formula  system  method  remark  isotropic ⁶⁹Ga hyperfine coupling a [MHz]  axial ⁶⁹Ga hyperfine coupling b (A∥ = a + 2b) [MHz]
hexagonal GaN  O-for-N substitution neighboring a Ga monovacancy, charge -1, spin 1/2, about C1 symmetry, nucleus: Ga with 4 N at 1.95 to 1.96 Å, 3.49 Å from the atom with the most spin  DD-PBE0 on HSE06 geometries  the isotropic part lacks core polarization  -7.49  0.46